Simulation summary

crystal	symmetry	system	method	remark	result	observed
SbGaN$_{2}$	P3m1	-	SCAN	doubtful: it includes the strain energy of another functional's geometry	formation enthalpy 0.27 eV/atom	-
Al$_{3}$As$_{2}$Sb	Imm2	-	PBE	-	G$_{Hill}$ 35.42 GPa; Young's modulus E in the Hill approximation 88.86 GPa	-
ordered Mg$_{0.5}$Zn$_{0.5}$O	P3m1	(0001)-plane biaxial strain: +3%, cell clamped out of plane	PBE0@PBE	-	calculated band gap 4.00 eV	Mg0.5Zn0.5O (alloy): band gap = 4.5 eV (film)
NbTaTiC$_{3}$	Pm	-	r2SCAN	-	a-axis lattice constant 5.428 angstrom; unit-cell parameter b 3.135 angstrom; lattice constant c 7.673 angstrom; density 9.100 g/cc; average nearest-neighbour interatomic distance 2.193 angstrom; conventional unit-cell parameter β 90.12 degrees	-
Zr$_{2}$HfN$_{3}$	P2/m	+1.5% (001) biaxial strain	PBE	-	a-axis lattice constant 5.698 angstrom; unit-cell parameter b 3.282 angstrom; lattice constant c 7.840 angstrom; density 9.128 g/cc; average nearest-neighbour interatomic distance 2.286 angstrom; shortest center-to-vertex distance in the N coordination polyhedron 2.267 angstrom	-
Ga4Al4Sb3As5	Pm	-	HSEsol	-	calculated band gap 0.89 eV	-
Sc$_{2}$Ge$_{2}$Se$_{5}$	P-3m1	-	LDA	-	B$_{0}$ 46 GPa	-
ordered Sc$_{0.5}$In$_{0.25}$Al$_{0.25}$N	Cmmm	-	SevenNet-l3i5 (machine-learned potential)	-	B$_{0}$ 199 GPa	-
AlNO4	P3121	-	MACE-MPA-0+D3(BJ) (machine-learned potential)	-	elastic constant C$_{44}$ 49.11 GPa	-
ordered Sn$_{0.25}$Si$_{0.25}$Ge$_{0.5}$	I-42d	-	SCAN	-	volume per atom 24.6 Å3/atom	-
zinc sulfide	P6$_{3}$/mmc	-	WC	-	formation enthalpy -0.55 eV/atom	ZnS (zinc blende, F-43m): formation enthalpy = -49.2 kcal/mol (298 K)
ordered Cd$_{0.5}$Zn$_{0.5}$Se$_{0.5}$Te$_{0.5}$	Pmm2	-	PBE+D3(BJ)	-	volume per atom 25.5 Å3/atom	-
VCrP8	C2	-	PBEsol	-	volume per atom 15.0 Å3/atom	-
NbVBi$_{3}$O$_{9}$	P2$_{1}$	-	PBE+U	-	largest local spin magnetic moment μ$_{spin}$ 1.020 μB	-
Ge$_{2}$N$_{2}$O	Cmc2$_{1}$	(010)-plane biaxial strain: -3%, cell clamped out of plane	revPBE+D3(BJ)	-	calculated band gap 3.12 eV	-
La2AlTaO7	Cmmm	-	PBE	-	formation enthalpy -2.78 eV/atom	-